Within r2SCAN, SrIrP in P213 is found to have a superconducting temperature at other mu star (0.10) of 0.00 K and a superconducting temperature at other mu star (0.16) of 0.00 K.
LuPtIn in P-62m was studied in PBEsol + SOC, where its superconducting temperature at other mu star (0.10) equals 0.97 K and its superconducting temperature at other mu star (0.16) equals 0.24 K.